- tetragonal perovskite BaO3Ti, -2.4% biaxial strain in the (110) plane, other dimensions held: r2SCAN meta-GGA (remark: doubtful: two programs disagree under PBEsol) min. Ti–1NN distance 1.855 angstrom, longest Ti bond length in the first coordination shell 2.159 angstrom